First-principles data

With rev-vdW-DF2, we obtain for SiHCl(ads) → SiH(ads) + Cl(ads) on NiSi(010) (Ni/Si termination, b < a < c) (remark: the saddle is mainly another motion than the bond's breaking) a Si-Cl distance in the transition state (breaking bond) of 2.11 Å, a magnitude of the transition state's imaginary frequency (rigid slab) of 96 cm-1, a net Bader charge on the adsorbate in the transition state of -0.06 e and a zero-point correction to the forward barrier of -0.02 eV.